orthorhombic Ag2ZnGeS2Se2 in Fmm2, #42 was studied in LDA (remark: without LO-TO splitting), where its highest-frequency Γ mode without LO–TO splitting equals 342 cm^-1.

tetragonal In2GaAl2P5 in I-4m2, #119 was studied in OFR2, where its formation energy from the elements equals -0.47 eV/atom.

hexagonal Ba2CuZnAl2 in P-6m2, #187 was studied in r²SCAN, where its ab-plane electron-phonon resistivity at room temperature equals 36.95 micro-ohm cm, its e-ph coupling constant equals 0.799 and its electron MFP at room temperature equals 2.872 nm.

Within r2SCAN+SOC, monoclinic BaCaSn2Te4 in P2/m, #10 is found to have a cell volume per atom of 35.7 Å³/atom.

Within PET-OMat-S (machine-learned potential), hexagonal Au3Sn2In in P-6m2, #187 is found to have a cell volume per atom of 23.8 Å³/atom.

Within HSE06, rhombohedral Ti2Co3Al in R-3m, #166 (cell parameters taken from Sc2Co3Al) (remark: doubtful: it relaxed to a cell whose proportions differ from the given one's by over 8%) is found to have a softest optical mode frequency at q = 0 (negative if unstable) of -47.23 cm^-1.

LaLu2Zn in P4mm was studied in HSE06, where its incompressibility equals 43 GPa.

Within r²SCAN, famatinite-type In0.75Ga0.25As is found to have a Debye temperature Θ_D from the average sound velocity of 268.8 K.

Within r2SCAN+SOC, monoclinic Pt4Au in C2/m, #12 is found to have a mean density of states in a window of roughly ±0.2 eV centred on E_F of 1.201 states/eV per atom.

Within rVV10, rhombohedral Sn3TeSe5 in R3, #146 (remark: without LO-TO splitting) is found to have a highest-frequency Γ mode without LO–TO splitting of 209 cm^-1.

Within r²SCAN, BeHg2MgTe4 in I-4 is found to have a reciprocal of the direction-averaged inverse hole effective mass of 0.246 mₑ.

Within PBEsol, monoclinic CdHgSTe in Cm, #8 ([010], [001] shear strain component = +2.4%) is found to have a softest optical mode frequency at q = 0 (negative if unstable) of 21.62 cm^-1.

monoclinic Rh3Pd2PtO6 in C2/m, #12 was studied in optB88-vdW, where its calculated band gap E_g equals 0.00 eV.

Within r²SCAN, tetragonal Sn5SSe3Te in I4mm, #107 (cell parameters taken from Pb5SSe3Te) is found to have a calculated minimum direct energy gap of 0.423 eV.

trigonal BaSrAu2P2 in P-3m1, #164 was studied in vdW-DF2 (remark: without LO-TO splitting), where its highest-frequency Γ mode without LO–TO splitting equals 153 cm^-1.

orthorhombic GaAl2NAs2 in Imm2, #44 was studied in PET-OMAD-S (machine-learned potential), where its formation energy from the elements equals -0.46 eV/atom.

tetragonal B2PAs in P-4m2, #115 ([100], [001] shear strain component = +1.5%) was studied in r²SCAN, where its mean NN distance equals 1.993 Å, its shortest As nearest-neighbour distance equals 2.043 Å and its longest center-to-vertex distance in the As coordination polyhedron equals 2.062 Å.

rhombohedral Sc2Zr3Zn2 in R3m, #160 was studied in PET-MAD-S 1.6 (machine-learned potential), where its G_H equals 37.38 GPa, its isotropic Young's modulus in the Voigt–Reuss–Hill (VRH) scheme equals 95.83 GPa, its C11 equals 142.2 GPa, its C12 equals 51.52 GPa, its C13 equals 29.87 GPa and its C33 equals 152.4 GPa.

Within DD-r2SCANH, tetragonal Ba2Ca2Sb2O in I4/mmm, #139 is found to have a calculated minimum direct energy gap of 1.324 eV.

Within r²SCAN, cubic YGaF6 in Fm-3m, #225 (biaxial ε_∥ = +2%, (001) plane) is found to have a ρ_calc of 3.274 g/cm³, a mean NN distance of 1.934 Å, a shortest Y nearest-neighbour distance of 2.164 Å, a longest center-to-vertex distance in the Y coordination polyhedron of 2.216 Å and a strain perpendicular to the (001) plane of -0.374 %.

Within r²SCAN, Co3NiFe4 in Im-3m is found to have a formation energy from the elements of -0.16 eV/atom.

Within r²SCAN, monoclinic CsKLi2ZrSe4 in P2, #3 (uniaxially strained by -2% along [100]) (remark: without LO-TO splitting) is found to have a highest-frequency Γ mode without LO–TO splitting of 421 cm^-1.

orthorhombic Ge2AlTaO6 in Pmm2, #25 was studied in TASK, where its CBM effective mass equals 0.42 mₑ.

Hf3Sn in P63/mmc was studied in r²SCAN, where its mean density of states in a window of roughly ±0.2 eV centred on E_F equals 0.706 states/eV per atom.

Within r²SCAN, tetragonal Ni6GeAs in P4/mmm, #123 (cell parameters taken from Ni6SnAs) is found to have a mean NN distance of 2.555 Å and an avg. NN distance at the Ge site (12 neighbors) of 2.556 Å.

Within HSE06, cubic Ba3InO in Pm-3m, #221 (+3% equibiaxial strain in (001), other strain components zero) is found to have a mean density of states in a window of roughly ±0.2 eV centred on E_F of 0.902 states/eV per atom.

Within EAM (force field), tetragonal Zr2TiNi in P4/mmm, #123 is found to have a G_H of 42.42 GPa, an isotropic Young's modulus in the Voigt–Reuss–Hill (VRH) scheme of 113.5 GPa, a C11 of 152.4 GPa, a C12 of 87.06 GPa, a C13 of 107.1 GPa and a C33 of 140.3 GPa.

Within r²SCAN, trigonal Rh2CuAl2 in P3m1, #156 is found to have a formation energy from the elements of -0.55 eV/atom.

ZrAl2Ge in I4/mmm was studied in LDA, where its formation energy from the elements equals -0.52 eV/atom.

Within r²SCAN, tetragonal ZrGa2Al in I-4m2, #119 is found to have a cell volume per atom of 17.3 Å³/atom.

Within PBEsol, Ti2Rh2SbAs in P-4m2 is found to have a Debye temperature Θ_D from the average sound velocity of 356.2 K.

hexagonal Sr2CuGa3 in P-6m2, #187 was studied in SevenNet-0 (machine-learned potential) (remark: without LO-TO splitting), where its highest-frequency Γ mode without LO–TO splitting equals 178 cm^-1.